Simulation summary

We ran HSE06 on r²SCAN geometries on tellurium on the arsenic sublattice at the As-core 30° Shockley partial dislocation in cubic As1 Ga1 (space group No. 216) (Burgers vector 1/6⟨112⟩, line along ⟨110⟩, glide plane (111), core structure: glide set, with its core atoms paired along the line, one defect per 16.0 Å of line) (remark: the same calculation in r2SCAN missed its lab check in Si; the core shifts or is rebuilt, so it depends on the defects' spacing; includes the potential of a charged line, which depends on the cell) and found that its segregation energy from the bulk (charge state +1) to the dislocation core (charge state -1), Fermi level at mid-gap, sign chosen so that positive means attraction is 0.39 eV and its E_b to the dislocation (q = +1, E_b > 0 attractive) is 0.03 eV.

We ran RPBE on PBEsol geometries on Cr on Cu's site at the 1/2⟨110⟩ 60° dislocation in Cu (space group Fm-3m) (Burgers vector 1/2⟨110⟩, line along ⟨110⟩, glide plane (111), one defect per 7.6 Å of line) (remark: the same calculation in r2SCAN missed its lab check) and found that its binding energy to the dislocation (positive = attractive) is 0.14 eV.

We ran HSE06 on r²SCAN geometries on the nitrogen vacancy at the mixed (a+c) threading dislocation in hexagonal Ga1 N1 (space group No. 186) (1/3⟨11-23⟩(1-100) slip system, dislocation line along [0001], lowest-energy core configuration found, 1 defect per 10.4 Å of dislocation length) (remark: the same calculation in r2SCAN missed its lab check in Si; may not be converged with the cell's size; the clean core glided as it trapped holes) and found that its defect–dislocation binding energy at E_F = E_V + 1 eV, positive for attraction is 2.90 eV and its defect–dislocation binding energy at E_F = E_V + 2.79 eV, positive for attraction is 3.43 eV.

When Zn on Mo's site at the 1/2⟨111⟩ 71° mixed dislocation in Mo (space group Im-3m) (Burgers vector 1/2⟨111⟩, line along ⟨111⟩, glide plane (110), one defect per 8.1 Å of line) is calculated with DFT (PBEsol) (remark: the same calculation in r2SCAN missed its lab check in other metals), the binding energy to the dislocation (positive = attractive) is 0.68 eV.

We ran HSE06 on r²SCAN geometries on substitutional In on the Si site at the Lomer dislocation core in cubic Si (space group No. 227) (Burgers vector 1/2⟨110⟩, line along ⟨110⟩, glide plane (001), core structure: 5/7 ring, one defect per 15.4 Å of line) (remark: the same calculation in r2SCAN missed its lab check; the crystal between the cell's cores is strongly sheared) and found that its E_b to the dislocation (q = -1, E_b > 0 attractive) is 1.54 eV.

When Pd on W's site at the 1/2⟨111⟩ 71° mixed dislocation in W (space group Im-3m) (Burgers vector 1/2⟨111⟩, line along ⟨111⟩, glide plane (110), one defect per 8.2 Å of line) is calculated with RPBE on PBEsol geometries (remark: the same calculation in r2SCAN missed its lab check), the binding energy to the dislocation (positive = attractive) is 0.99 eV.

When S_Co at a basal <a>-type edge dislocation in hexagonal Co (space group No. 194) (Burgers vector b = 1/3⟨11-20⟩, dislocation line ∥ ⟨1-100⟩, glide plane (0001), defect spacing along the line 8.7 Å) is calculated with RPBE (remark: the same calculation in r2SCAN missed its lab check in other metals), the binding energy to the dislocation (positive = attractive) is 0.42 eV.

When substitutional Ga on the Al site at a pure-screw threading dislocation (b = c) in hexagonal Al1 N1 (space group No. 186) (b = [0001], u = [0001], lowest-energy core of those found, linear defect density 1/(10.0 Å)) is calculated with dielectric-dependent r²SCAN hybrid on r²SCAN geometries (remark: the same calculation in r2SCAN missed its lab check in Si), the E_b to the dislocation (q = 0, E_b > 0 attractive) is 0.26 eV.